Formula; Symmetry; Case; Theory; Remark; Result; lab value
tetragonal VAl; P4/mmm, No. 123; -; MACE-MPA-0 (machine-learned potential); -; "elastic constant C11 276.7 GPa; elastic constant C12 36.24 GPa; elastic constant C13 114.3 GPa; elastic constant C33 280.3 GPa; elastic constant C44 112.5 GPa"; -
tetragonal ordered TlCl0.8I0.2; P4/mmm, No. 123; -; PET-OMAD-S (machine-learned potential); -; "elastic constant C11 27.46 GPa; elastic constant C12 13.64 GPa; elastic constant C13 14.69 GPa; elastic constant C33 39.61 GPa; elastic constant C44 4.88 GPa"; -
face-centered cubic palladium; -; -; DFT-PBE; doubtful; "elastic constant C11 200.3 GPa; elastic constant C12 151.7 GPa; ν_VRH 0.381; longitudinal sound velocity v_l (polycrystalline) 4.421 km/s"; C11 = 224 GPa (single crystal, 298 K), C12 = 176 GPa (cubic, single crystal, 298 K, adiabatic), Poisson's ratio = 0.39 (296 K, annealed), longitudinal speed of sound = 4540 m/s, or 4.54 km/s (fcc, 293 K)
tetragonal copper; I4/mmm, No. 139; -; MACE-MPA-0 (machine-learned potential); doubtful: the cell is unstable against strain in DFT; "elastic constant C11 111.9 GPa; elastic constant C12 144.2 GPa; elastic constant C13 123.0 GPa; elastic constant C33 148.8 GPa; elastic constant C44 85.65 GPa"; -
AgSbO2; P4mm; -; SevenNet-l3i5+D3(BJ) (machine-learned potential); -; "elastic constant C11 59.36 GPa; elastic constant C12 96.30 GPa; elastic constant C13 42.82 GPa; elastic constant C33 91.13 GPa; elastic constant C44 6.76 GPa"; -
AuBiS2; P3m1; -; PET-OMat-S (machine-learned potential); -; "elastic constant C11 43.94 GPa; elastic constant C12 73.02 GPa; elastic constant C13 19.36 GPa; elastic constant C33 28.74 GPa; elastic constant C44 -0.04 GPa"; -
rhombohedral Au5Bi; R32, No. 155; -; PET-OMAD-S (machine-learned potential); -; "elastic constant C11 128.2 GPa; elastic constant C12 128.1 GPa; elastic constant C13 123.9 GPa; elastic constant C33 166.4 GPa; elastic constant C44 15.43 GPa"; -
trigonal Au2In6Sn; P-3m1, No. 164; P3m1 site ordering, fraction of unlike pairs = 33%; PET-MAD-S 1.6 (machine-learned potential); -; "elastic constant C11 66.97 GPa; elastic constant C12 44.46 GPa; elastic constant C13 47.35 GPa; elastic constant C33 79.32 GPa; elastic constant C44 1.61 GPa; maximum zone-centre vibrational frequency of the computational cell 125.8 cm⁻¹"; -
trigonal La2Y2Sc2O9; P3m1, No. 156; -; DFT-PBE; doubtful: the cell is unstable against strain in DFT; "elastic constant C11 187.2 GPa; elastic constant C12 155.7 GPa; elastic constant C13 91.62 GPa; elastic constant C33 153.1 GPa; elastic constant C44 60.57 GPa"; -
rhombohedral ordered Si2.5Ge0.5C2; R3m, No. 160; -; PET-MAD-S 1.6 (machine-learned potential); -; "elastic constant C11 318.5 GPa; elastic constant C12 86.63 GPa; elastic constant C13 1.28 GPa; elastic constant C33 102.4 GPa; elastic constant C44 -27.74 GPa"; -
cubic CuAg; Pm-3m, No. 221; -; PET-OMat-S (machine-learned potential); -; "elastic constant C11 109.7 GPa; elastic constant C12 112.5 GPa; elastic constant C44 63.17 GPa"; -
rhombohedral Mg5Hg2O7; R-3m, No. 166; -; MACE-MPA-0 (machine-learned potential); -; "elastic constant C11 231.0 GPa; elastic constant C12 84.89 GPa; elastic constant C13 77.35 GPa; elastic constant C33 256.3 GPa; elastic constant C44 -90.16 GPa"; -